* tantalum(V) oxide in Pmmn: PBE ΔE (vs. Pmm2 phase) -44.01 meV/atom